Relaxed structures from a DFT study of Os on Ir's site at the 1/2⟨110⟩ 60° dislocation in Ir (Fm-3m)

They can include metastable forms and reference structures, such as a clean host or a free molecule. Learned potentials proposed many of the starting structures, and made any amorphous part.

The defect in the dipole's cell (Ir629Os), relaxed in PBEsol with the first 423 atoms held:
630
Lattice="41.2196 0 -0.6772 1.2199 26.5685 0.7014 0 0 8.1259" pbc="T T T"
Ir 29.19 1.041 -0.292
Ir 24.336 1.26 -0.314
Ir 30.854 3.17 -0.224
Ir 26.027 3.374 -0.24
Ir 32.51 5.323 -0.163
Ir 27.737 5.492 -0.171
Ir 22.82 5.698 -0.175
Ir 37.247 5.254 -0.142
Ir 34.148 7.5 -0.118
Ir 38.822 7.468 -0.115
Ir 29.502 7.641 -0.119
Ir 24.94 7.872 -0.109
Ir 20.484 8.04 -0.073
Ir 35.735 9.694 -0.085
Ir 40.367 9.702 -0.11
Ir 31.114 9.81 -0.072
Ir 26.536 10.019 -0.053
Ir 16.011 7.983 0.024
Ir 21.998 10.23 -0.01
Ir 32.693 11.983 -0.032
Ir 28.119 12.183 -0.007
Ir 23.564 12.403 0.025
Ir 29.71 14.351 0.036
Ir 17.475 10.246 0.074
Ir 19.005 12.484 0.07
Ir 25.146 14.57 0.064
Ir 15.953 14.682 0.139
Ir 20.551 14.695 0.09
Ir 26.728 16.74 0.107
Ir 22.118 16.889 0.12
Ir 12.946 10.178 0.213
Ir 14.444 12.432 0.158
Ir 11.351 14.57 0.23
Ir 28.342 18.902 0.157
Ir 23.715 19.074 0.159
Ir 25.382 21.24 0.206
Ir 11.497 7.925 0.259
Ir 9.859 12.287 0.304
Ir 27.056 23.379 0.269
Ir 28.732 25.497 0.338
Ir 23.893 25.694 0.313
Ir 8.376 9.992 0.387
Ir 2.274 7.549 0.544
Ir 6.922 7.704 0.468
Ir 3.773 9.811 0.503
Ir 3.997 3.19 0.607
Ir 0.762 5.301 0.563
Ir 5.506 5.436 0.586
Ir 7.292 1.122 0.678
Ir 8.803 3.365 0.669
Ir 10.305 5.602 0.677
Ir 12.145 1.304 0.775
Ir 17.028 1.386 0.948
Ir 13.699 3.519 0.879
Ir 21.9 1.357 1.022
Ir 18.641 3.585 1.041
Ir 26.766 1.15 1.052
Ir 28.447 3.265 1.122
Ir 23.597 3.489 1.104
Ir 15.245 5.711 1.092
Ir 34.88 5.274 1.2
Ir 39.614 5.263 1.228
Ir 30.131 5.398 1.186
Ir 25.317 5.599 1.183
Ir 20.22 5.746 1.175
Ir 36.484 7.469 1.239
Ir 41.159 7.496 1.235
Ir 31.819 7.558 1.235
Ir 27.206 7.746 1.238
Ir 18.258 8.008 1.315
Ir 22.705 7.995 1.259
Ir 33.421 9.737 1.276
Ir 38.051 9.682 1.26
Ir 28.818 9.905 1.289
Ir 24.265 10.141 1.319
Ir 30.401 12.073 1.334
Ir 19.733 10.259 1.379
Ir 25.842 12.299 1.363
Ir 21.284 12.469 1.398
Ir 27.432 14.466 1.405
Ir 22.851 14.649 1.43
Ir 13.752 7.978 1.495
Ir 15.216 10.219 1.49
Ir 16.726 12.467 1.462
Ir 13.652 14.636 1.533
Ir 18.251 14.704 1.465
Ir 29.015 16.632 1.451
Ir 24.428 16.827 1.468
Ir 15.171 16.891 1.512
Ir 19.802 16.921 1.481
Ir 12.038 19.034 1.535
Ir 26.037 19 1.513
Ir 16.707 19.131 1.51
Ir 21.382 19.122 1.511
Ir 13.537 21.285 1.504
Ir 18.272 21.353 1.531
Ir 10.291 23.387 1.456
Ir 15.081 23.522 1.514
Ir 11.82 25.629 1.454
Ir 12.154 12.372 1.579
Ir 9.054 14.484 1.645
Ir 10.546 16.768 1.584
Ir 27.77 21.151 1.564
Ir 23.007 21.306 1.554
Ir 29.471 23.274 1.63
Ir 24.653 23.467 1.613
Ir 19.867 23.557 1.579
Ir 16.652 25.742 1.564
Ir 21.483 25.749 1.647
Ir 9.222 7.81 1.74
Ir 10.664 10.097 1.656
Ir 7.565 12.187 1.735
Ir 26.309 25.604 1.682
Ir 6.079 9.893 1.807
Ir 3.131 5.362 1.928
Ir 4.603 7.618 1.871
Ir 1.461 9.747 1.895
Ir 6.399 3.274 1.99
Ir 7.892 5.521 1.958
Ir 9.719 1.218 2.072
Ir 11.224 3.461 2.081
Ir 14.583 1.353 2.225
Ir 19.468 1.397 2.347
Ir 16.165 3.555 2.34
Ir 12.782 5.647 2.277
Ir 29.19 1.041 2.416
Ir 24.336 1.26 2.395
Ir 21.138 3.581 2.435
Ir 30.854 3.17 2.485
Ir 26.027 3.374 2.469
Ir 32.51 5.323 2.546
Ir 27.737 5.492 2.538
Ir 17.706 5.741 2.507
Ir 22.82 5.698 2.534
Ir 37.247 5.254 2.567
Ir 34.148 7.5 2.59
Ir 38.822 7.468 2.594
Ir 29.502 7.641 2.589
Ir 24.94 7.872 2.6
Ir 20.484 8.04 2.636
Ir 35.735 9.694 2.624
Ir 40.367 9.702 2.598
Ir 31.114 9.81 2.636
Ir 16.011 7.983 2.732
Ir 26.536 10.019 2.656
Ir 21.998 10.23 2.698
Ir 32.693 11.983 2.677
Ir 28.119 12.183 2.702
Ir 23.564 12.403 2.733
Ir 29.71 14.351 2.745
Ir 17.475 10.246 2.783
Ir 19.005 12.484 2.778
Ir 25.146 14.57 2.772
Ir 15.953 14.682 2.848
Ir 20.551 14.695 2.799
Ir 26.728 16.74 2.816
Ir 17.486 16.921 2.847
Ir 22.118 16.889 2.828
Ir 11.166 21.22 2.848
Ir 12.688 23.464 2.837
Ir 9.407 25.544 2.772
Ir 12.946 10.178 2.922
Ir 14.444 12.432 2.867
Ir 11.351 14.57 2.938
Ir 12.857 16.839 2.896
Ir 28.342 18.902 2.866
Ir 9.711 18.96 2.923
Ir 14.371 19.093 2.871
Ir 19.045 19.142 2.863
Ir 23.715 19.074 2.867
Ir 25.382 21.24 2.915
Ir 15.905 21.333 2.87
Ir 20.639 21.343 2.898
Ir 17.475 23.554 2.904
Ir 14.233 25.7 2.857
Ir 11.497 7.925 2.968
Ir 9.859 12.287 3.013
Ir 27.056 23.379 2.977
Ir 22.258 23.529 2.953
Ir 28.732 25.497 3.046
Ir 23.893 25.694 3.022
Ir 19.07 25.762 2.969
Ir 8.376 9.992 3.096
Ir 6.922 7.704 3.177
Ir 3.773 9.811 3.212
Ir 3.997 3.19 3.316
Ir 0.762 5.301 3.272
Ir 5.506 5.436 3.295
Ir 2.274 7.549 3.253
Ir 7.292 1.122 3.386
Ir 8.803 3.365 3.377
Ir 10.305 5.602 3.386
Ir 12.145 1.304 3.484
Ir 13.699 3.519 3.587
Ir 17.028 1.386 3.657
Ir 21.9 1.357 3.731
Ir 18.641 3.585 3.749
Ir 26.766 1.15 3.761
Ir 28.447 3.265 3.831
Ir 23.597 3.489 3.813
Ir 15.245 5.711 3.801
Ir 34.88 5.274 3.908
Ir 39.614 5.263 3.937
Ir 30.131 5.398 3.894
Ir 25.317 5.599 3.892
Ir 20.22 5.746 3.883
Ir 36.484 7.469 3.947
Ir 41.159 7.496 3.944
Ir 31.819 7.558 3.943
Ir 27.206 7.746 3.947
Ir 18.258 8.008 4.023
Ir 22.705 7.995 3.968
Ir 33.421 9.737 3.985
Ir 38.051 9.682 3.968
Ir 28.818 9.905 3.998
Ir 24.265 10.141 4.028
Ir 30.401 12.073 4.043
Ir 19.733 10.259 4.088
Ir 25.842 12.299 4.071
Ir 21.284 12.469 4.106
Ir 27.432 14.466 4.114
Ir 22.851 14.649 4.139
Ir 13.752 7.978 4.203
Ir 15.216 10.219 4.199
Ir 16.726 12.467 4.17
Ir 13.652 14.636 4.241
Ir 18.251 14.704 4.174
Ir 29.015 16.632 4.16
Ir 24.428 16.827 4.177
Ir 15.171 16.891 4.221
Ir 19.802 16.921 4.19
Ir 12.038 19.034 4.244
Ir 26.037 19 4.222
Ir 16.707 19.132 4.218
Ir 21.382 19.122 4.219
Ir 13.537 21.285 4.213
Ir 18.272 21.353 4.239
Ir 10.291 23.387 4.164
Ir 15.081 23.522 4.222
Ir 11.82 25.629 4.163
Ir 12.154 12.372 4.288
Ir 10.546 16.768 4.292
Ir 27.77 21.151 4.273
Ir 23.007 21.306 4.263
Ir 29.471 23.274 4.339
Ir 24.653 23.467 4.322
Ir 19.867 23.557 4.287
Ir 16.652 25.742 4.273
Ir 9.222 7.81 4.449
Ir 10.664 10.097 4.365
Ir 7.565 12.187 4.444
Ir 9.054 14.484 4.353
Ir 26.309 25.604 4.39
Ir 21.483 25.749 4.355
Ir 6.079 9.893 4.516
Ir 3.131 5.362 4.637
Ir 4.603 7.618 4.579
Ir 1.461 9.747 4.604
Ir 6.399 3.274 4.699
Ir 7.892 5.521 4.667
Ir 9.719 1.218 4.78
Ir 11.224 3.461 4.79
Ir 14.583 1.353 4.933
Ir 16.165 3.555 5.048
Ir 12.782 5.647 4.985
Ir 29.19 1.041 5.125
Ir 24.336 1.26 5.103
Ir 19.468 1.397 5.056
Ir 21.138 3.581 5.144
Ir 30.854 3.17 5.194
Ir 26.027 3.374 5.178
Ir 27.737 5.492 5.246
Ir 17.706 5.741 5.216
Ir 22.82 5.698 5.243
Ir 32.51 5.323 5.254
Ir 37.247 5.254 5.275
Ir 34.148 7.5 5.299
Ir 38.822 7.468 5.302
Ir 29.502 7.641 5.298
Ir 24.94 7.872 5.308
Ir 20.484 8.04 5.344
Ir 35.735 9.694 5.333
Ir 40.367 9.702 5.307
Ir 31.114 9.81 5.345
Ir 16.011 7.983 5.441
Ir 26.536 10.019 5.365
Ir 21.998 10.23 5.407
Ir 32.693 11.983 5.385
Ir 28.119 12.183 5.411
Ir 23.564 12.403 5.442
Ir 17.475 10.246 5.492
Ir 19.005 12.484 5.487
Ir 29.71 14.351 5.454
Ir 25.146 14.57 5.481
Ir 20.551 14.695 5.508
Ir 26.728 16.74 5.525
Ir 22.118 16.889 5.537
Ir 12.688 23.464 5.546
Ir 9.407 25.544 5.481
Ir 12.946 10.178 5.63
Ir 14.444 12.432 5.576
Ir 11.351 14.57 5.647
Ir 15.953 14.682 5.556
Ir 12.857 16.839 5.605
Ir 17.486 16.921 5.556
Ir 28.342 18.902 5.574
Ir 9.711 18.96 5.631
Ir 14.371 19.093 5.58
Ir 19.045 19.142 5.572
Ir 23.715 19.074 5.576
Ir 11.166 21.22 5.557
Ir 25.382 21.24 5.623
Ir 15.905 21.333 5.579
Ir 20.639 21.343 5.607
Ir 17.475 23.554 5.613
Ir 14.233 25.7 5.565
Ir 11.497 7.925 5.676
Ir 9.859 12.287 5.722
Ir 27.056 23.379 5.686
Ir 22.258 23.529 5.662
Ir 23.893 25.694 5.73
Ir 19.07 25.762 5.678
Ir 8.376 9.992 5.804
Ir 28.732 25.497 5.755
Ir 6.922 7.704 5.885
Ir 3.773 9.811 5.921
Ir 3.997 3.19 6.024
Ir 0.762 5.301 5.981
Ir 5.506 5.436 6.003
Ir 2.274 7.549 5.961
Ir 7.292 1.122 6.095
Ir 8.803 3.365 6.086
Ir 10.305 5.602 6.094
Ir 12.145 1.304 6.192
Ir 13.699 3.519 6.296
Ir 17.028 1.386 6.366
Ir 21.9 1.357 6.439
Ir 26.766 1.15 6.47
Ir 28.447 3.265 6.539
Ir 23.597 3.489 6.521
Ir 18.641 3.585 6.458
Ir 15.245 5.711 6.509
Ir 34.88 5.274 6.617
Ir 39.614 5.263 6.645
Ir 30.131 5.398 6.603
Ir 25.317 5.599 6.6
Ir 20.22 5.746 6.592
Ir 36.484 7.469 6.656
Ir 41.159 7.496 6.652
Ir 31.819 7.558 6.652
Ir 27.206 7.746 6.655
Ir 18.258 8.008 6.732
Ir 22.705 7.995 6.677
Ir 33.421 9.737 6.694
Ir 38.051 9.682 6.677
Ir 28.818 9.905 6.707
Ir 24.265 10.141 6.737
Ir 19.733 10.259 6.796
Ir 30.401 12.073 6.752
Ir 25.842 12.299 6.78
Ir 21.284 12.469 6.815
Ir 27.432 14.466 6.823
Ir 22.851 14.649 6.848
Ir 13.752 7.978 6.912
Ir 15.216 10.219 6.908
Ir 16.726 12.467 6.879
Ir 18.251 14.704 6.882
Ir 29.015 16.632 6.869
Ir 24.428 16.827 6.886
Ir 15.171 16.891 6.929
Ir 19.802 16.921 6.899
Ir 26.037 19 6.931
Ir 16.707 19.132 6.927
Ir 21.382 19.122 6.928
Ir 13.537 21.285 6.922
Ir 18.272 21.353 6.948
Ir 10.291 23.387 6.873
Ir 15.081 23.522 6.931
Ir 11.82 25.629 6.871
Ir 12.154 12.372 6.997
Ir 13.652 14.636 6.95
Ir 10.546 16.768 7.001
Ir 12.038 19.034 6.952
Ir 27.77 21.151 6.981
Ir 23.007 21.306 6.971
Ir 29.471 23.274 7.048
Ir 24.653 23.467 7.03
Ir 19.867 23.557 6.996
Ir 16.652 25.742 6.982
Ir 10.664 10.097 7.074
Ir 9.054 14.484 7.062
Ir 26.309 25.604 7.099
Ir 21.483 25.749 7.064
Ir 9.222 7.81 7.158
Ir 6.079 9.893 7.224
Ir 7.565 12.187 7.153
Ir 3.131 5.362 7.346
Ir 4.603 7.618 7.288
Ir 1.461 9.747 7.313
Ir 6.399 3.274 7.407
Ir 7.892 5.521 7.376
Ir 9.719 1.218 7.489
Ir 11.224 3.461 7.498
Ir 14.583 1.353 7.642
Ir 12.782 5.647 7.694
Ir 19.468 1.397 7.765
Ir 16.165 3.555 7.757
Ir 21.138 3.581 7.852
Ir 17.706 5.741 7.925
Ir 9.407 25.544 8.19
Ir 12.857 16.839 8.313
Ir 17.486 16.921 8.265
Ir 9.711 18.96 8.34
Ir 14.371 19.093 8.289
Ir 19.045 19.142 8.28
Ir 11.166 21.22 8.266
Ir 15.905 21.333 8.287
Ir 20.639 21.343 8.316
Ir 12.688 23.464 8.254
Ir 17.475 23.554 8.321
Ir 14.233 25.7 8.274
Ir 22.258 23.529 8.371
Ir 19.07 25.762 8.387
Ir 34.019 0.873 -0.264
Ir 38.847 0.855 -0.201
Ir 35.642 3.057 -0.195
Ir 40.43 3.066 -0.132
Ir 37.293 11.903 -0.064
Ir 38.825 14.135 -0.053
Ir 40.343 16.382 -0.075
Ir 34.266 14.157 0.003
Ir 35.823 16.353 0.029
Ir 41.803 18.656 -0.041
Ir 31.289 16.51 0.082
Ir 37.306 18.577 0.094
Ir 32.863 18.651 0.141
Ir 35.224 20.874 0.213
Os 40.226 20.875 0.249
Ir 30.175 21.048 0.211
Ir 36.828 23.014 0.335
Ir 31.896 23.16 0.284
Ir 5.27 12.091 0.448
Ir 6.76 14.384 0.361
Ir 3.664 16.478 0.446
Ir 41.734 23.061 0.419
Ir 38.46 25.213 0.418
Ir 33.593 25.283 0.361
Ir 2.172 14.212 0.517
Ir 2.463 0.947 0.605
Ir 0.671 11.953 0.554
Ir 36.43 0.847 1.113
Ir 31.608 0.944 1.073
Ir 33.251 3.097 1.142
Ir 38.034 3.049 1.183
Ir 34.992 11.926 1.309
Ir 39.59 11.914 1.266
Ir 36.546 14.124 1.334
Ir 41.104 14.162 1.255
Ir 38.085 16.354 1.339
Ir 2.138 25.271 1.279
Ir 31.986 14.239 1.375
Ir 33.557 16.404 1.414
Ir 39.541 18.648 1.414
Ir 3.995 20.973 1.397
Ir 5.482 23.209 1.398
Ir 6.987 25.453 1.385
Ir 35.087 18.576 1.477
Ir 30.62 18.785 1.506
Ir 8.792 21.142 1.485
Ir 7.398 18.869 1.625
Ir 32.636 20.941 1.565
Ir 37.785 20.854 1.575
Ir 5.95 16.579 1.709
Ir 39.319 23.031 1.718
Ir 34.341 23.053 1.652
Ir 36.028 25.216 1.741
Ir 31.158 25.388 1.702
Ir 4.466 14.288 1.795
Ir 40.902 25.241 1.825
Ir 0.048 0.88 1.905
Ir 1.602 3.118 1.934
Ir 2.972 12.011 1.861
Ir 1.383 16.413 1.887
Ir 2.84 18.648 1.853
Ir 4.873 1.03 1.998
Ir 34.019 0.873 2.445
Ir 1.432 20.924 2.355
Ir 38.845 0.856 2.507
Ir 35.643 3.055 2.514
Ir 40.43 3.067 2.577
Ir 37.292 11.902 2.645
Ir 40.342 16.379 2.633
Ir 38.825 14.134 2.656
Ir 34.266 14.157 2.712
Ir 35.823 16.354 2.738
Ir 41.806 18.626 2.665
Ir 3.046 23.09 2.683
Ir 4.554 25.349 2.698
Ir 31.289 16.511 2.79
Ir 37.306 18.583 2.807
Ir 32.864 18.652 2.849
Ir 6.404 21.056 2.821
Ir 7.89 23.303 2.783
Ir 35.194 20.875 2.927
Ir 40.225 20.874 2.945
Ir 30.176 21.049 2.919
Ir 8.243 16.68 2.993
Ir 36.828 23.01 3.042
Ir 31.897 23.162 2.992
Ir 6.76 14.384 3.069
Ir 5.104 18.758 3.073
Ir 41.763 23.073 3.138
Ir 38.455 25.219 3.131
Ir 33.593 25.283 3.069
Ir 5.27 12.09 3.157
Ir 2.172 14.211 3.225
Ir 3.665 16.477 3.155
Ir 2.461 0.946 3.314
Ir 0.67 11.953 3.262
Ir 36.429 0.848 3.824
Ir 31.608 0.943 3.782
Ir 38.034 3.049 3.892
Ir 33.251 3.097 3.851
Ir 34.992 11.925 4.017
Ir 39.59 11.913 3.974
Ir 36.546 14.124 4.043
Ir 41.105 14.159 3.964
Ir 38.085 16.354 4.048
Ir 2.131 25.266 3.984
Ir 31.987 14.239 4.084
Ir 33.557 16.404 4.123
Ir 39.544 18.625 4.117
Ir 4.013 20.972 4.11
Ir 5.487 23.211 4.107
Ir 6.99 25.454 4.093
Ir 35.087 18.574 4.187
Ir 30.619 18.785 4.215
Ir 8.79 21.142 4.194
Ir 7.398 18.868 4.334
Ir 32.622 20.941 4.274
Ir 37.761 20.857 4.29
Ir 5.951 16.578 4.418
Ir 39.305 23.039 4.432
Ir 34.332 23.054 4.362
Ir 31.158 25.387 4.41
Ir 4.466 14.288 4.504
Ir 36.024 25.214 4.45
Ir 40.896 25.241 4.531
Ir 0.049 0.881 4.613
Ir 1.602 3.117 4.643
Ir 2.971 12.013 4.57
Ir 1.385 16.41 4.597
Ir 2.839 18.652 4.56
Ir 4.874 1.03 4.707
Ir 1.46 20.933 5.07
Ir 34.019 0.873 5.154
Ir 38.846 0.854 5.217
Ir 35.643 3.056 5.221
Ir 40.43 3.066 5.285
Ir 40.342 16.382 5.344
Ir 37.292 11.902 5.354
Ir 38.825 14.134 5.365
Ir 34.266 14.157 5.42
Ir 35.823 16.353 5.447
Ir 41.807 18.634 5.366
Ir 3.052 23.096 5.391
Ir 4.558 25.351 5.406
Ir 31.289 16.511 5.499
Ir 37.308 18.581 5.513
Ir 6.409 21.055 5.532
Ir 7.889 23.303 5.492
Ir 32.864 18.653 5.559
Ir 35.191 20.873 5.627
Ir 30.175 21.049 5.628
Ir 8.244 16.68 5.702
Ir 40.237 20.892 5.689
Ir 31.895 23.161 5.702
Ir 6.76 14.385 5.778
Ir 5.103 18.759 5.782
Ir 36.827 23.006 5.751
Ir 41.772 23.084 5.837
Ir 38.452 25.218 5.832
Ir 33.593 25.282 5.78
Ir 5.27 12.09 5.865
Ir 2.173 14.211 5.934
Ir 3.665 16.478 5.864
Ir 2.463 0.947 6.023
Ir 0.67 11.954 5.971
Ir 36.43 0.845 6.533
Ir 31.608 0.943 6.491
Ir 38.034 3.049 6.601
Ir 33.252 3.097 6.56
Ir 34.992 11.925 6.726
Ir 39.59 11.914 6.683
Ir 41.104 14.162 6.672
Ir 2.136 25.269 6.695
Ir 36.546 14.124 6.752
Ir 31.987 14.239 6.792
Ir 33.557 16.404 6.831
Ir 38.085 16.358 6.758
Ir 39.545 18.644 6.829
Ir 4.01 20.974 6.812
Ir 5.484 23.211 6.816
Ir 6.99 25.454 6.802
Ir 35.087 18.575 6.896
Ir 30.619 18.785 6.924
Ir 8.792 21.142 6.902
Ir 7.398 18.869 7.043
Ir 32.634 20.941 6.984
Ir 37.79 20.855 7
Ir 5.951 16.578 7.127
Ir 34.34 23.051 7.072
Ir 31.158 25.387 7.119
Ir 4.466 14.288 7.212
Ir 39.326 23.033 7.152
Ir 36.027 25.216 7.158
Ir 40.905 25.245 7.241
Ir 0.049 0.881 7.321
Ir 2.972 12.011 7.278
Ir 1.385 16.411 7.304
Ir 2.835 18.655 7.274
Ir 4.874 1.03 7.415
Ir 1.602 3.117 7.351
Ir 1.43 20.938 7.775
Ir 3.042 23.094 8.101
Ir 4.554 25.349 8.115
Ir 6.404 21.056 8.24
Ir 7.889 23.303 8.201
Ir 8.243 16.68 8.411
Ir 5.104 18.759 8.49
